Crystal  System  Method  Remark  Result
low-density amorphous InGaZnO4 (4.75 g/cm³)  Ga atom (with a share of the trapped electrons; neighbours O at 1.80 and 1.93 Å; nearest metal In at 2.66 Å; 1.65 Å from the defect) at an O vacancy holding one H (charge -1; as H on metal; the missing O was bonded to 1 In and 2 Ga; nearest metals Ga at 1.6 Å, Ga at 1.8 Å, In at 2.3 Å, Zn at 3.2 Å and Zn at 3.2 Å)  LAK on r²SCAN geometries  such values missed their lab check; a learned potential made the glass; metals trap two of the electrons, and in HSE06 such forms are almost never as stable as charge +1  ⁷¹Ga quadrupole coupling constant (C_Q) 52.7 MHz; electric-field-gradient (EFG) asymmetry η 0.71
pseudomorphic Pt film on Au(100)  -  PBEsol  the same calculation in r2SCAN+rVV10 missed its lab check on wetting  ΔEf (ML 1) per atom vs. unstrained bulk metal, negative for wetting 0.75 eV; layer-resolved formation energy per atom, ML 2, relative to unstrained bulk metal 0.02 eV; layer-resolved formation energy per atom, ML 3, relative to unstrained bulk metal -0.02 eV; areal energy cost of depositing the first monolayer from the bulk metal (negative if favorable) 1.44 J m⁻²; energy per atom to bury the first monolayer beneath the top substrate layer -0.55 eV
amorphous oxide with a metal composition of In:Ga:Zn = 2:2:1  Zn atom (bonded to 4 O at 1.89 to 2.12 Å), pristine, quenched model 2  HSE06 on r²SCAN geometries  such values missed their lab check; a learned potential made the glass; the sign means little, as η is near 1  C_Q (e²qQ/h) of ⁶⁷Zn -20.5 MHz
hydroxylated monoclinic HfO2(-111) with 2.3×10¹⁴ cm⁻² terminal and 2.3×10¹⁴ cm⁻² bridging OH groups  reaction (O)2Hf(C5H5)(NMe2)* + H2O → (O)2Hf(C5H5)(OH)* + HNMe2 (co-reactant's ligand exchange; following O-H* + HfCp(NMe2)3 → O-Hf(C5H5)(NMe2)2* + HNMe2 and then O-H* + O-Hf(C5H5)(NMe2)2* → (O)2Hf(C5H5)(NMe2)* + HNMe2; the grafted Hf is bonded to three O of the surface), A = 1.31 nm² per surface cell  rev-vdW-DF2//r²SCAN+rVV10  not checked against measurements  adsorption energy of the reactant before it reacts (negative values mean binding) -1.13 eV; reaction energy ΔE, separated reactants → separated products -0.61 eV; reaction energy ΔE, separated reactants → separated products, at the most favorable site found -0.70 eV; ΔE_rxn from the separated reactants to the adsorbed products, prior to desorption -1.69 eV; desorption energy of the gaseous product 1.07 eV
wurtzite GaN with Lu on 16.7% of the cation sites  (0001) film at -1% biaxial strain, one quasi-random Ga40Lu8N48 cell  r²SCAN+rVV10  the same calculation in HSE06 missed its lab check  computed band gap (counting any defect levels) 2.55 eV
Mo(110) with 3.6 F per nm² on its terrace  etch step *MoF4 + *F → MoF5(g) (the Mo is an adatom, and takes F from the terrace), 1.12 nm² cell  RPBE//r²SCAN+rVV10  not checked against measurements  surface reaction energy before product desorption 0.55 eV
diamond (C)  diffusion of interstitial chlorine, path: the lowest for long-range travel, charge -1  r²SCAN  a change of spin could lower the barrier; this method missed its lab check  ΔVm (> 0 if the migration barrier rises under compression) 1.3 Å³; strain derivative of the migration barrier for biaxial strain in the (001) plane (tensile positive), minimum over orientations -243 meV/%; biaxial strain sensitivity of the activation energy for migration, (001) plane, tension positive, signed maximum over orientations 22 meV/%; lowest (signed) strain coefficient of the migration energy among orientations, under uniaxial tension along [110] -152 meV/%; (∂Em/∂ε)_max over orientations, uniaxial stress along [110], tension positive 122 meV/%
reaction SiOC(CH3)(CHC(CH3)(O))* → acac* + Si* on Si-terminated NiSi2(111)  acac: acetylacetonate  rev-vdW-DF2  -  length of the breaking O-Si bond in the transition state 1.90 Å; magnitude of the imaginary frequency at the transition state in the rigid-slab approximation 92 cm^-1; net Bader charge on the adsorbate in the activated complex -0.72 e; ΔZPE‡ (forward) -0.06 eV
interstitial O in amorphous In-Ga-Zn-O with an In:Ga:Zn atomic ratio of 1:4:1  at a site where it rests at charge 0 as a peroxide ion, with O bonded to Ga at 1.84 Å, Zn at 2.04 Å, and O bonded to In at 2.22 Å, Ga at 2.28 Å, Fermi level at the conduction band minimum, against ½O2  DD-PBE0  a learned potential made the glass; not checked against measurements, and a related check on crystals missed; one site in one model; includes a lasting rearrangement of the glass  defect formation energy, q = 0 1.14 eV; defect formation energy, q = -2 -2.95 eV
the gas-phase dissociative electron attachment e⁻ + MoCl2(CO)3 → MoCl(CO)3 + Cl⁻  -  B2GP-PLYP-D3(BJ)//ωB97X-D3(BJ)  not checked against measurements; a ground state's spin is unsure  Eth (thermochemical, 0 K) -0.46 eV
4H-SiC  substitutional magnesium impurity at the silicon site, polytype 4H, total charge Q = -2, local symmetry C_3v  PBEsol at r²SCAN's lattice  -  average distance between the defect Mg atom and 4 neighboring C atoms 2.082 Å
bare α-quartz SiO2(0001), closed by siloxane bridges  etch step (*O)4Si + HF(g) → (*O)3SiF + *OH (HF breaking the Si-O back bond), surface area of 1.44 nm² per cell  transition-state theory on RPBE//r²SCAN+rVV10  r2SCAN+rVV10 missed its lab check on barriers; a higher saddle may lie on the way  log10 of the pseudo-first-order rate constant in s⁻¹ per free site, from the gas at 1 Torr and 25 °C -37.0; log10 of the pseudo-first-order rate constant in s⁻¹ per free site, from the gas at 1 Torr and 250 °C -20.3; log10 of the pseudo-first-order rate constant in s⁻¹ per free site, from the gas at 1 Torr and 600 °C -11.3